Computed values

When a neutral vacancy on the copper sublattice in Cu1 S3 Se1 Sn2 [R-3m] (28-atom supercell) is calculated with DFT-PBEsol, the electronic DOS in a window of about ±0.4 eV centered on the Fermi energy is 0.317 states/eV per atom.